Formula  Space group  Case  Functional  Remark  Result  experimental value
trigonal Hf3Zr3C2N4  P3m1  neutral point defect V_Zr (site 3 of 3), cell size N_atoms = 36  HSE06  -  DOS near E_F (about ±0.4 eV) 0.195 states/eV per atom  -
monoclinic Ta4BiS7  C2/m  close dopant pair  PET-OMAD-S (machine-learned potential)  doubtful: it includes the strain energy of another functional's geometry  pair binding energy (negative = bound) -0.120 eV  -
trigonal Fe2Co3Ge(10-10) surface  P-3m1  film 13.8 angstroms in thickness  HISS  -  DOS near E_F (about ±0.2 eV) 0.152 states/eV per atom; electron spin polarization in an energy window around E_F 38.60 %; highest spin magnetic moment among all atomic sites 3.354 μ_B  -
L21 TmPd2Sn(110) surface  -  film 4.7 angstroms in thickness  PBEsol+SOC  -  calculated band gap E_g 0.0 eV  bulk TmPd2Sn (D0_3 (BiF3 type), Fm-3m): band gap 0 eV (a metal, no gap)
B2 ScAg(110) surface  -  film 12.0 angstroms in thickness  r2SCAN  -  mean NN distance 2.892 Å; slab thickness between the outermost nuclei 9.668 Å; minimum interatomic distance 2.833 Å  -
rhombohedral Ba6IrPt(11-20) surface  R-3  film 7.6 angstroms in thickness  HSE06  -  calculated band gap E_g 0.0 eV  -
tetragonal TaNbRu5Co  P4/mmm  neutral point defect V_Ru (next to 4 Nb and 8 Ru), 32 atoms per supercell, pure elements as reference  MACE-MPA-0 (machine-learned potential)  -  energy of formation 2.4 eV  -
InAl2P2Sb  Imm2  (100) surface, 12.3 Å film  r2SCAN+D3(BJ)-ATM  -  γ_surf 0.8 J m-2  -
Sc3Pt4In  R-3m  -  vdW-DF3-opt2  -  DOS near E_F (about ±0.2 eV) 0.504 states/eV per atom  -
trigonal CoNiCuAl2  P3m1  neutral point defect V_Cu, 30 atoms per supercell, pure elements as reference  WC  doubtful: it includes the strain energy of another functional's geometry  energy of formation 1.9 eV  -
orthorhombic Mo2STe3  Pmn21  2D sheet, 2-layer  HSE06  -  calculated band gap E_g 1.1 eV  -
MgHgSi2As4  I-4  Sn substituting for As, 1 in 20  r2SCAN  -  lattice parameter a 5.932 Å; length of lattice vector c 10.93 Å; ⟨d⟩ from the doped site to its 4 NNs 2.662 Å; volumetric strain based on volume per atom 1.475 %  -
monoclinic RbLiCuAs  P21/m  -  HSE06  -  atomic volume 26 Å3/atom  -
tetragonal Sc4AuGa3  P4/mmm  -  r2SCAN+D3(BJ)-ATM  doubtful: it includes the strain energy of another functional's geometry  enthalpy of formation -0.7 eV atom⁻¹  -
Sr3Ca3As4P2  P-62m  Sn substituting for P, 1 in 6  r2SCAN+D3(BJ)-ATM  -  calculated gap between the highest occupied and lowest unoccupied levels 0.000 eV  -
trigonal NbSn4S6Se4  P3m1  point defect Te_Se (site 3 of 4), 1 out of 12  r2SCAN+D3(BJ)  -  lattice parameter a 3.682 Å; length of lattice vector c 30.34 Å; ⟨d⟩ from the doped site to its 3 NNs 2.846 Å; volumetric strain based on volume per atom 1.140 %  -